Computed values

With MACE-MPA-0 (machine-learned potential), we obtain for Rh₆MnCuGa₈ (I4/mmm) an elastic tensor component C44 of 60.71 GPa, a Poisson's ratio (Hill) of 0.359, a vL (polycrystal) of 4.624 km/s, a vt (polycrystal) of 2.168 km/s and a Debye temperature (elastic) of 301.6 K.